Formula	Case	Theory	Remark	Result
a-InGaO (In:Ga = 2:1)	O atom (bonded to 2 In and 1 Ga at 1.81 to 2.20 Å), defect-free, quenched sample 5	LAK on r2SCAN geometries	such values missed their lab check; a learned potential made the glass	¹⁷O quadrupole coupling C_Q (eQV_zz/h) 5.02 MHz
amorphous 1:4:1 indium-gallium-zinc oxide	O atom (bonded to 2 Ga and 1 Zn at 1.83 to 1.96 Å), defect-free, quenched sample 3	LAK on r2SCAN geometries	such values missed their lab check; a learned potential made the glass	¹⁷O quadrupole coupling C_Q (eQV_zz/h) 5.11 MHz
amorphous 1:3:6 indium-gallium-zinc oxide	O atom (bonded to 1 In, 1 Ga and 1 Zn; to 2 In, 1 Ga and 1 Zn without the defect; 1.78 Å from the defect) at interstitial H (charge -1; as a hydroxyl; nearest metals Zn at 2.5 Å, Zn at 2.6 Å, In at 2.7 Å, In at 2.8 Å and In at 3.1 Å)	DFT-r2SCAN	such values missed their lab check; a learned potential made the glass; metals trap two of the electrons, and in HSE06 such forms are almost never as stable as charge +1	¹⁷O quadrupole coupling C_Q (eQV_zz/h) 3.80 MHz; η (EFG) 0.31
amorphous 3:2:1 indium-gallium-zinc oxide	O atom (bonded to 3 In; to 4 In without the defect; 3.14 Å from the defect) at interstitial H (charge -1; as a hydroxyl; nearest metals Ga at 2.5 Å, Ga at 2.6 Å, Ga at 2.6 Å, In at 2.8 Å and In at 2.8 Å)	DFT-r2SCAN	such values missed their lab check; a learned potential made the glass; it may ionize in a larger cell; metals trap two of the electrons, and in HSE06 such forms are almost never as stable as charge +1; includes a lasting rearrangement of the glass	¹⁷O quadrupole coupling C_Q (eQV_zz/h) 3.54 MHz; η (EFG) 0.87
a-InGaO (In:Ga = 1:5)	O atom (bonded to 3 Ga; 3.47 Å from the defect) at an O vacancy (charge +2; the missing O was bonded to 3 Ga; nearest metals Ga at 1.9 Å, Ga at 1.9 Å, Ga at 2.0 Å, Ga at 3.5 Å and Ga at 3.6 Å)	DFT-r2SCAN	such values missed their lab check; a learned potential made the glass	¹⁷O quadrupole coupling C_Q (eQV_zz/h) 5.74 MHz; η (EFG) 0.49
amorphous 3:1:1 indium-gallium-zinc oxide	O atom (bonded to 2 In and 2 Ga; 3.60 Å from the defect) at an O vacancy with one H 2.2 Å away (charge -1; as H on metal; the missing O was bonded to 2 In and 1 Zn; the metals nearest to the vacant site are In at 1.6 Å, Zn at 1.7 Å, In at 2.4 Å, Ga at 3.3 Å and In at 3.5 Å)	HSE06 on r2SCAN geometries	such values missed their lab check; a learned potential made the glass; it may ionize in a larger cell; metals trap two of the electrons, and in HSE06 such forms are almost never as stable as charge +1; the sign means little, as η is near 1	¹⁷O quadrupole coupling C_Q (eQV_zz/h) -1.63 MHz
amorphous 4:2:3 indium-gallium-zinc oxide	O atom (bonded to 1 In and 2 Ga; 3.19 Å from the defect) at an O vacancy (charge 0; the missing O was bonded to 2 In and 1 Zn; nearest metals In at 1.8 Å, Zn at 2.0 Å, In at 2.1 Å, In at 3.5 Å and Ga at 3.5 Å)	DFT-r2SCAN	such values missed their lab check; a learned potential made the glass	¹⁷O quadrupole coupling C_Q (eQV_zz/h) 5.20 MHz; η (EFG) 0.15
amorphous Ga-Zn oxide (Ga:Zn = 1:1)	O atom (bonded to 1 Ga and 3 Zn at 1.84 to 2.11 Å) (the lower in coupling of 2 such), defect-free, quenched sample 7	LAK on r2SCAN geometries	such values missed their lab check; a learned potential made the glass	¹⁷O quadrupole coupling C_Q (eQV_zz/h) -2.51 MHz
amorphous In-Zn oxide (In:Zn = 2:1)	O atom (bonded to 3 In and 1 Zn; 2.96 Å from the defect) at interstitial H (charge -1; as H on metal; nearest metals Zn at 1.6 Å, Zn at 2.4 Å, In at 2.7 Å, In at 3.3 Å and In at 3.4 Å)	LAK on r2SCAN geometries	such values missed their lab check; a learned potential made the glass; usually not the lowest form at this charge	¹⁷O quadrupole coupling C_Q (eQV_zz/h) 0.73 MHz
amorphous 2:1:2 indium-gallium-zinc oxide	O atom (bonded to 2 In, 1 Ga and 1 Zn at 1.90 to 2.39 Å), defect-free, quenched sample 5	r2SCAN with semicore states	such values missed their lab check; a learned potential made the glass	¹⁷O quadrupole coupling C_Q (eQV_zz/h) -2.98 MHz
amorphous 2:3:1 indium-gallium-zinc oxide	O atom (neighbours Ga at 1.82 Å (which has 4 O), In at 2.05 Å (5 O), In at 2.15 Å (6 O); 1.91 Å from the defect) at an O vacancy (charge +2; the missing O was bonded to 2 In, 1 Ga and 1 Zn; nearest metals In at 2.3 Å, In at 2.6 Å, Zn at 2.7 Å, Ga at 2.7 Å and In at 3.4 Å)	LAK on r2SCAN geometries	such values missed their lab check; a learned potential made the glass	¹⁷O quadrupole coupling C_Q (eQV_zz/h) 5.24 MHz; η (EFG) 0.36
amorphous In2O3	O atom (bonded to 3 In at 2.04 to 2.17 Å) (the higher in coupling of 2 such), defect-free, quenched sample 7	r2SCAN with semicore states	such values missed their lab check; a learned potential made the glass	¹⁷O quadrupole coupling C_Q (eQV_zz/h) 5.54 MHz
amorphous Ga-Zn oxide (Ga:Zn = 1:2)	O atom (bonded to 3 Ga; 3.32 Å from the defect) at an O vacancy (charge 0; the missing O was bonded to 1 Ga and 3 Zn; nearest metals Zn at 1.7 Å, Zn at 1.8 Å, Zn at 1.9 Å, Ga at 3.0 Å and Zn at 3.2 Å)	LAK on r2SCAN geometries	such values missed their lab check; a learned potential made the glass; includes a lasting rearrangement of the glass	¹⁷O quadrupole coupling C_Q (eQV_zz/h) 5.49 MHz
amorphous 2:1:3 indium-gallium-zinc oxide	O atom (bonded to 2 In and 2 Zn at 1.96 to 2.20 Å), defect-free, quenched sample 5	LAK on r2SCAN geometries	such values missed their lab check; a learned potential made the glass	¹⁷O quadrupole coupling C_Q (eQV_zz/h) -2.28 MHz
amorphous 1:2:1 indium-gallium-zinc oxide	O atom (bonded to 3 In; to 3 In and 1 Zn without the defect; 3.47 Å from the defect) at an O vacancy holding two H (charge +2; as one H on metal and a hydroxyl; the missing O was bonded to 2 Ga and 1 Zn; nearest metals Ga at 1.7 Å, Zn at 2.1 Å, Ga at 2.9 Å, Ga at 3.1 Å and Zn at 3.3 Å)	HSE06 on r2SCAN geometries	such values missed their lab check; a learned potential made the glass; includes a lasting rearrangement of the glass	¹⁷O quadrupole coupling C_Q (eQV_zz/h) 4.09 MHz
amorphous Ga-Zn oxide (Ga:Zn = 1:5)	O atom (bonded to 4 Zn; 2.53 Å from the defect) at an O vacancy holding two H (charge 0; as two H on metals; the missing O was bonded to 4 Zn; nearest metals Zn at 1.6 Å, Zn at 2.1 Å, Zn at 2.1 Å, Zn at 2.7 Å and Zn at 3.5 Å)	DFT-r2SCAN	such values missed their lab check; a learned potential made the glass; includes a lasting rearrangement of the glass	¹⁷O quadrupole coupling C_Q (eQV_zz/h) -2.24 MHz; η (EFG) 0.55
amorphous 5:1:6 indium-gallium-zinc oxide	O atom (bonded to 2 In and 2 Zn; 2.91 Å from the defect) at an O vacancy (charge +2; the missing O was bonded to 4 Zn; nearest metals Zn at 2.5 Å, Zn at 2.6 Å, Zn at 2.6 Å, Zn at 2.9 Å and Zn at 3.0 Å)	HSE06 on r2SCAN geometries	such values missed their lab check; a learned potential made the glass	¹⁷O quadrupole coupling C_Q (eQV_zz/h) -1.84 MHz
a-GaZnO (Ga:Zn = 5:1)	O atom (bonded to 3 Ga at 1.89 to 2.04 Å), defect-free, quenched sample 7	LAK on r2SCAN geometries	such values missed their lab check; a learned potential made the glass	¹⁷O quadrupole coupling C_Q (eQV_zz/h) 5.82 MHz
a-InZnO (In:Zn = 1:2)	O atom (bonded to 3 In and 1 Zn; 3.27 Å from the defect) at interstitial H (charge -1; as a hydroxyl; nearest metals Zn at 2.3 Å, Zn at 2.5 Å, In at 2.6 Å, In at 2.6 Å and In at 2.8 Å)	LAK on r2SCAN geometries	such values missed their lab check; a learned potential made the glass; it may ionize in a larger cell; metals trap two of the electrons, and in HSE06 such forms are almost never as stable as charge +1; includes a lasting rearrangement of the glass	¹⁷O quadrupole coupling C_Q (eQV_zz/h) -0.72 MHz
a-InGaO (In:Ga = 1:1)	O atom (bonded to 1 In and 2 Ga; 2.91 Å from the defect) at an O vacancy holding one H (charge +1; as H on metal; the missing O was bonded to 2 In and 2 Ga; nearest metals Ga at 1.6 Å, In at 2.2 Å, In at 2.3 Å, Ga at 2.6 Å and Ga at 3.6 Å)	LAK on r2SCAN geometries	such values missed their lab check; a learned potential made the glass	¹⁷O quadrupole coupling C_Q (eQV_zz/h) 5.66 MHz
a-InZnO (In:Zn = 1:1)	O atom (bonded to 1 In and 3 Zn; 2.91 Å from the defect) at an O vacancy (charge +2; the missing O was bonded to 4 In; nearest metals In at 1.7 Å, In at 2.5 Å, In at 2.7 Å, In at 2.7 Å and Zn at 3.5 Å)	LAK on r2SCAN geometries	such values missed their lab check; a learned potential made the glass; the structure isn't a minimum in HSE06	¹⁷O quadrupole coupling C_Q (eQV_zz/h) -3.89 MHz
InGaZnO4 in the amorphous phase	O atom (bonded to 2 In, 1 Ga and 1 Zn; 3.65 Å from the defect) at an O vacancy holding one H (charge -1; as H on metal; the missing O was bonded to 1 In, 1 Ga and 1 Zn; nearest metals Ga at 1.7 Å, Zn at 1.7 Å, In at 2.4 Å, Ga at 2.6 Å and In at 2.9 Å)	HSE06 on r2SCAN geometries	such values missed their lab check; a learned potential made the glass; it may ionize in a larger cell; metals trap two of the electrons, and in HSE06 such forms are almost never as stable as charge +1	¹⁷O quadrupole coupling C_Q (eQV_zz/h) 1.49 MHz
amorphous 1:3:2 indium-gallium-zinc oxide	O atom (bonded to 2 In and 1 Ga; 3.22 Å from the defect) at an O vacancy with one H 2.5 Å away (charge -1; as H on metal; the missing O was bonded to 2 In, 1 Ga and 1 Zn; the metals nearest to the vacant site are In at 1.8 Å, In at 1.9 Å, Ga at 2.3 Å, Zn at 2.5 Å and Zn at 3.7 Å)	DFT-r2SCAN	such values missed their lab check; a learned potential made the glass; metals trap two of the electrons, and in HSE06 such forms are almost never as stable as charge +1	¹⁷O quadrupole coupling C_Q (eQV_zz/h) 3.14 MHz; η (EFG) 0.41
a-InZnO (In:Zn = 5:1)	O atom (bonded to 2 In and 2 Zn at 1.98 to 2.53 Å), defect-free, quenched sample 6	LAK on r2SCAN geometries	such values missed their lab check; a learned potential made the glass	¹⁷O quadrupole coupling C_Q (eQV_zz/h) 2.21 MHz
a-InGaO (In:Ga = 1:2)	O atom (bonded to 1 In and 2 Ga; 3.28 Å from the defect) at an O vacancy holding two H (charge 0; as two H on metals; the missing O was bonded to 3 Ga; nearest metals Ga at 1.9 Å, Ga at 2.3 Å, Ga at 2.7 Å, Ga at 3.0 Å and Ga at 3.3 Å)	HSE06 on r2SCAN geometries	such values missed their lab check; a learned potential made the glass; includes a lasting rearrangement of the glass	¹⁷O quadrupole coupling C_Q (eQV_zz/h) 6.44 MHz
amorphous 1:1:2 indium-gallium-zinc oxide	O atom (bonded to 1 In and 3 Zn; 3.32 Å from the defect) at an O vacancy (charge +2; the missing O was bonded to 2 In and 2 Zn; nearest metals Zn at 1.8 Å, In at 2.3 Å, In at 2.3 Å, Zn at 2.8 Å and Ga at 3.3 Å)	HSE06 on r2SCAN geometries	such values missed their lab check; a learned potential made the glass	¹⁷O quadrupole coupling C_Q (eQV_zz/h) 1.35 MHz
a-GaZnO (Ga:Zn = 2:1)	O atom (bonded to 2 Ga and 1 Zn at 1.84 to 1.96 Å), defect-free, quenched sample 4	LAK on r2SCAN geometries	such values missed their lab check; a learned potential made the glass	¹⁷O quadrupole coupling C_Q (eQV_zz/h) 5.89 MHz
amorphous In-Ga oxide (In:Ga = 3:1)	O atom (bonded to 4 In at 2.14 to 2.27 Å), defect-free, quenched sample 6	LAK on r2SCAN geometries	such values missed their lab check; a learned potential made the glass	¹⁷O quadrupole coupling C_Q (eQV_zz/h) -1.83 MHz
amorphous In-Ga-Zn oxide (In:Ga:Zn = 10:1:1)	O atom (bonded to 3 In; 3.56 Å from the defect) at an O vacancy with one H 3.6 Å away (charge -1; as H on metal; the missing O was bonded to 3 In and 1 Zn; the metals nearest to the vacant site are In at 1.7 Å, In at 2.0 Å, In at 2.3 Å, In at 3.5 Å and In at 3.9 Å)	LAK on r2SCAN geometries	such values missed their lab check; a learned potential made the glass; it may ionize in a larger cell; metals trap two of the electrons, and in HSE06 such forms are almost never as stable as charge +1	¹⁷O quadrupole coupling C_Q (eQV_zz/h) -4.79 MHz
amorphous 5:1:3 indium-gallium-zinc oxide	O atom (neighbours Ga at 1.83 Å (which has 4 O), In at 2.08 Å (6 O), In at 2.14 Å (5 O), In at 2.34 Å (6 O); 2.61 Å from the defect) at interstitial H (charge -1; as H on metal; nearest metals In at 2.0 Å, In at 2.0 Å, Zn at 2.6 Å, Zn at 3.0 Å and Ga at 3.2 Å)	DFT-r2SCAN	such values missed their lab check; a learned potential made the glass; usually not the lowest form at this charge; the sign means little, as η is near 1	¹⁷O quadrupole coupling C_Q (eQV_zz/h) -2.87 MHz; η (EFG) 0.97
amorphous In-Zn oxide (In:Zn = 1:3)	O atom (bonded to 2 In and 2 Zn; 3.86 Å from the defect) at an O vacancy (charge +2; the missing O was bonded to 1 In and 3 Zn; nearest metals Zn at 2.1 Å, Zn at 2.1 Å, In at 2.5 Å, Zn at 2.8 Å and In at 3.3 Å)	DFT-r2SCAN	such values missed their lab check; a learned potential made the glass	¹⁷O quadrupole coupling C_Q (eQV_zz/h) 0.87 MHz; η (EFG) 0.23
Ga2O3 in the amorphous phase	O atom (bonded to 3 Ga; 3.68 Å from the defect) at an O vacancy (charge +2; the missing O was bonded to 3 Ga; nearest metals Ga at 1.4 Å, Ga at 2.0 Å, Ga at 2.3 Å, Ga at 2.7 Å and Ga at 3.3 Å)	LAK on r2SCAN geometries	such values missed their lab check; a learned potential made the glass	¹⁷O quadrupole coupling C_Q (eQV_zz/h) 5.11 MHz